Computed values

compound	symmetry	case	functional	remark	principal ²⁹Si hyperfine value (smallest in size) [MHz]	principal ²⁹Si hyperfine value (middle in size) [MHz]	principal ²⁹Si hyperfine value (largest in size) [MHz]
diamond cubic Si	Fd-3m	Au on Si's site, charge 0, spin 1/2, about C1 symmetry, nucleus: Si with 3 Si at 2.30 to 2.36 Å and 1 Au at 2.38 Å, 3.95 Å from the atom with the most spin	DFT-HSE06	not the lowest state that a search found; the ground state is unsure; rough, as it's sensitive to the k-mesh; the isotropic part lacks core polarization	-6.97	-9.47	-27.7